First-principles data

According to DFT (LDA), an isolated sheet of BiSbTe3 has an IP of 5.3 eV. At the PET-OMAD-S (machine-learned potential) level, C2HfSi (space group R3m, rhombohedral) shows a mean atomic volume of 13 Å^3/atom. At the HSE06@PBE level, a neutral S-on-Se antisite (site 1 of 3) in Sn2SSe3 (space group P3m1) (24-atom cell) shows a calculated width of the largest electronic gap close to EF of 1.206 eV and a calculated energy separation between the highest filled and lowest empty states of 1.206 eV. At the PET-OMAD-S (machine-learned potential) level, Al-site Si (SiAl) in Al2GaInN8Sc4 (space group P2/m, monoclinic) (1-in-4 replacement) shows a substitution energy E_sub of 0.9 eV.